Computed values

Q: What does PET-OMAD-S (machine-learned potential) give for BiAg2Sb (space group Pmma) (m/n superlattice, m = 1, n = 1) (remark: doubtful: it relaxed to a cell whose proportions differ from the given one's by over 8%)?
A: The ΘD (elastic) is 159.4 K.

Task: estimate the r2SCAN+rVV10 result for a sheet of Mn2Ga2Se5 (two layers, turned 180°, Se over a deeper Se).
Answer: workfunction 4.07 eV

Task: estimate the PET-OMat-S (machine-learned potential) result for ordered MgPtAl0.5Ga0.5 (space group P-6m2) (m/n superlattice, m = 1, n = 1).
Answer: formation energy from the elements -0.74 eV/atom

Task: estimate the DFT-LDA result for MgSnO3 (space group Cmcm).
Answer: volume 10.5 Å³ per atom